r2SCAN ΔSCF on r2SCAN+rVV10 geometries gives a surface Co atom (bonded to 9 Co, and to Si of the adsorbate; level with the adsorbate-free surface's top heavy atom; one of 2 alike) beside the adsorbed product of the step SiH2Cl* → SiH2* + Cl* (earlier: SiH2Cl2 dissociates at its bond to Cl) on pristine Co(0001) (coverage = 1.19/nm2) (remark: its lab check passed, but had no case like this; its calibration, in a metal, may not carry over; the product may have lower forms; about the mean of a spin-split line) a core-level Co 2p3/2 binding energy (from the Fermi level, calibrated to one measured line) of 778.37 eV.